Simulation summary

formula, case, method, remark, result
"vacancy-compensated Tb-doped Pca2₁ HfO2, Tb on 12.5% of cation sites and vacancies on 3.12% of O sites", "no applied stress, one quasirandom Hf28Tb4O62 supercell, lowest-energy route found for polarity inversion of 32 f.u., path unconstrained", r2SCAN+rVV10, 4f levels left out, volume per cation site at the transition state 33.96 Å3; calculated electronic band gap (at the transition state) 4.45 eV
"sphalerite-structure AlN:(Be,Ti) with 4.17 at.% Be and 4.17 at.% Ti relative to all cations", "0 GPa, Al44Be2Ti2N48 quasirandom supercell, single configuration", r2SCAN+rVV10, -, cell volume per cation 20.75 Å3
"vacancy-compensated Nd-doped Pca2₁ ZrO2, Nd on 6.25% of cation sites and vacancies on 1.56% of O sites", "(001)-oriented film at 0% epitaxial strain, biaxial, one Zr30Nd2O63 special quasirandom structure, uniform switching through the t-phase", r2SCAN+rVV10, 4f levels left out, volume per cation site at the transition state 34.51 Å3; calculated electronic band gap (at the transition state) 3.94 eV
wurtzite-type AlN with magnesium substituted on 16.7% and silicon on 16.7% of the cation sites, "(0001) film under -2% biaxial strain, one quasirandom Al32Mg8Si8N48 supercell, lowest of the unconstrained polarization-reversal paths found, 48 f.u. reversed", r2SCAN+rVV10, -, volume per cation site at the transition state 20.74 Å3; c/a ratio in the transition-state geometry 1.682; calculated electronic band gap (at the transition state) 3.07 eV